Calculated properties

Compound & Symmetry & Case & Theory & Remark & Result & measured \\
\hline
monoclinic Ga1 N6 Sc3 Y2 & C2/m & (1 0 0) slab, t$_{film}$ = 13.7 Å & PBEsol & - & surface energy 0.95 J/m² & - \\
Tl3In2I5 & C2/m & neutral I interstitial, 30-atom cell, from the pure elements & optB88-vdW & doubtful: it includes the strain energy of another functional's geometry & defect formation energy 0.45 eV & - \\
orthorhombic Bi1 Sc3 Te2 & Immm & (0 0 1) slab, t$_{film}$ = 18.6 Å & LDA & - & density of states within about 0.2 eV of the Fermi level 0.807 states/eV per atom & - \\
WTiO4 & Pmc21 & N substituting for O (next to 2 W), 1 in 16 & PBEsol & - & density of states within about 0.4 eV of the Fermi level 0.434 states/eV per atom & - \\
CaGeO3 perovskite & Pnma & Pd substituting for Ca, 1 in 8 & PBEsol & - & computed widest gap near the Fermi level 0.527 eV; computed gap between filled and empty levels 0.527 eV & - \\
wurtz-kesterite Cu$_{2}$ZnSiS$_{4}$ & - & - & LDA & - & computed widest gap near the Fermi level 1.468 eV; computed gap between filled and empty levels 1.468 eV & Cu2ZnSiS4 (α, orthorhombic): band gap = 3.25 eV \\
tetragonal In5 Rh1 & I4/mcm & - & vdW-DF-cx & - & density of states within about 0.4 eV of the Fermi level 0.412 states/eV per atom & - \\
orthorhombic MnCoGe & - & (0 1 0) slab, t$_{film}$ = 5.6 Å & HSEsol & doubtful & density of states within about 0.2 eV of the Fermi level 0.235 states/eV per atom; spin polarisation near the Fermi level 11.81 % & - \\
tetragonal B2 Nb3 & P4/mbm & lutetium at the niobium position (Lu$_{\mathrm{Nb}}$) (6-fold site), 8.33% Lu doping & HSE06 & - & density of states within about 0.4 eV of the Fermi level 0.298 states/eV per atom & - \\
monoclinic Cu2 S2 Se1 Sn1 & Cm & neutral vacancy on the tin sublattice (V$_{\mathrm{Sn}}$), 36-atom cell, chemical potentials of the pure elements & SOGGA & - & defect formation energy 1.91 eV & - \\
orthorhombic Au1 Ca1 In1 Mg1 & Cmc2$_{1}$ & (1 1 0) slab, t$_{film}$ = 8.2 Å & TM & - & computed band gap 0.00 eV & - \\
NbMo3SSe7 & P3m1 & - & LDA & - & density of states within about 0.4 eV of the Fermi level 0.224 states/eV per atom & - \\
cubic Al1 Pd4 & P2$_{1}$3 & (0 0 1) slab, t$_{film}$ = 6.6 Å & r2SCAN & - & surface energy 1.68 J/m² & - \\
rhombohedral Ba1 Rh2 Zn1 & R3m & neutral antisite rhodium on the zinc sublattice (Rh$_{\mathrm{Zn}}$), 32-atom cell, chemical potentials of the pure elements & r2SCAN & - & defect formation energy 0.89 eV & - \\
α-PbO2-type GeO$_{2}$ & - & phosphorus at the germanium position (P$_{\mathrm{Ge}}$), 1 out of 8 & r2SCAN & - & lattice constant a 4.325 Å; lattice constant b 5.324 Å; lattice constant c 4.784 Å; mean distance from the doped site to its 6 nearest neighbours 1.753 Å; change in volume per atom 0.577 % & - \\
IrCu2Al9 & P4/mmm & neutral Cu vacancy, 48-atom cell & r2SCAN+SOC & - & density of states within about 0.4 eV of the Fermi level 0.320 states/eV per atom & - \\
RbNaPb2As2 & P3m1 & (11-20) surface, 10.7 Å film & MACE-MPA-0 (machine-learned potential) & - & surface energy 0.31 J/m² & - \\
rhombohedral In5 N3 P2 & R3m & (11$\bar{2}$0) slab, t$_{film}$ = 3.7 Å & r2SCAN & - & electron affinity 3.89 eV & - \\
orthorhombic Au1 F2 & Cmce & copper at the gold position (Cu$_{\mathrm{Au}}$), 1 out of 8 & r2SCAN+D3(BJ) & - & lattice constant a 5.775 Å; lattice constant b 6.066 Å; lattice constant c 5.026 Å; mean distance from the doped site to its 4 nearest neighbours 1.910 Å; change in volume per atom -3.425 % & - \\
hexagonal S1 Ti1 & P6$_{3}$/mmc & tin at the titanium position (Sn$_{\mathrm{Ti}}$), 1 out of 18 & HSEsol & - & density of states within about 0.4 eV of the Fermi level 0.414 states/eV per atom & - \\
tetragonal Fe1 Ni1 Pt2 & P4/mmm & tantalum at the platinum position (Ta$_{\mathrm{Pt}}$), 1 out of 16 & PBEsol & - & density of states within about 0.4 eV of the Fermi level 0.955 states/eV per atom; spin polarisation near the Fermi level -48.74 %; net spin moment of the cell 33.55 μB; largest spin moment on one atom 3.121 μB & - \\
tetragonal La1 O4 Ta1 & I4$_{1}$/a & (1 0 1) slab, t$_{film}$ = 9.7 Å & HSEsol & - & ionization potential 6.31 eV & - \\
tetragonal Rh8 Ti1 & I4/mmm & (1 1 0) slab, t$_{film}$ = 22.8 Å & r2SCAN & - & work function 4.82 eV & - \\
tetragonal Al1 Cu1 Ga2 Ir1 Ni1 & I4mm & - & PBEsol & - & volume 12.8 Å³ per atom & - \\
CsKMnCl4Br2 & I-4m2 & - & WC & - & largest spin moment on one atom 2.821 μB & - \\
hexagonal Ge1 Rh2 Si1 Zn4 & P$\bar{6}$m2 & - & PET-OMat-S (machine-learned potential) & - & shear modulus (Hill average) 53.81 GPa; Young's modulus (Hill average) 141.2 GPa; elastic constant C11 227.1 GPa; elastic constant C12 128.1 GPa; elastic constant C13 59.08 GPa; elastic constant C33 196.9 GPa & - \\
Y2GaTe & Cmcm & - & PBEsol & - & bulk modulus 70 GPa & - \\
tetragonal Ca1 N1 Rh1 & P4/mmm & (1 1 0) slab, t$_{film}$ = 12.6 Å & PBEsol & - & computed band gap 0.00 eV & - \\
Mn2CoO6 & - & Tc substituting for Mn in a sheet, 1 in 8 & r2SCAN+rVV10 & - & substitution energy 1.80 eV & - \\
Ag3Al & C2/c & - & HSE06 & - & density of states within about 0.4 eV of the Fermi level 0.247 states/eV per atom & - \\
cubic Ir1 V3 & Fm$\bar{3}$m & (1 1 0) slab, t$_{film}$ = 6.3 Å & HISS+SOC & - & work function 4.85 eV & - \\
monoclinic Ag2 Al9 Ca3 & C2/m & neutral nitrogen in an interstitial position (N$_{\mathrm{i}}$), 28-atom cell, chemical potentials of the pure elements & rSCAN & doubtful: it includes the strain energy of another functional's geometry & defect formation energy -1.19 eV & - \\